1. NaAcSbH (P-6m2): DFT-PBEsol heat of formation -0.7 eV per atom
2. Ba2CeRuO6 (Fm-3m, No. 225): DFT (r2SCAN) heat of formation -2.8 eV per atom
3. Ca2PdAl3 (R-3m, No. 166): rev-vdW-DF2 heat of formation -0.6 eV per atom
4. Te4Sb3AsSe2 (Cm): r2SCAN+D3(BJ) heat of formation -0.2 eV per atom
5. SrAgSn3 (I4mm, No. 107): DFT-PBEsol heat of formation -0.4 eV per atom
6. SrBi2SnO6 (R3): DFT-PBEsol heat of formation -1.7 eV per atom
7. Sn5GeSi2C2 (Cm, No. 8): LAK (remark: doubtful: it includes the strain energy of another functional's geometry) heat of formation 0.6 eV per atom
8. Mo2B (P-31m): PET-MAD-S 1.6 (machine-learned potential) heat of formation -0.2 eV per atom [experimental value: Mo2B (tetragonal, I4/mcm): formation enthalpy -106.8 kJ/mol, or -0.369 eV/atom]
9. ScLaInSn (F-43m, No. 216): DFT (LDA) (remark: doubtful: it includes the strain energy of another functional's geometry) heat of formation -0.5 eV per atom
10. MnIr3 (P2/m, No. 10): hybrid DFT (HSE06) heat of formation -0.2 eV per atom
11. half-Heusler ZrPdGe: DFT-PBEsol heat of formation -0.8 eV per atom
12. CaCdAl8O14 (C2, No. 5): hybrid DFT (HSE06) heat of formation -3.0 eV per atom
13. Cu2AgSn2 (P-3m1, No. 164): DFT (r2SCAN) heat of formation 0.1 eV per atom
14. MgGa2S2Te2 (C2, No. 5): PBEsol+D3(BJ) heat of formation -0.7 eV per atom
15. NiZnTe (F-43m, No. 216): DFT-PBEsol heat of formation -0.2 eV per atom
16. Hf4C2SbTe (P-6m2, No. 187): hybrid DFT (HSE06) (remark: doubtful: it includes the strain energy of another functional's geometry) heat of formation -0.9 eV per atom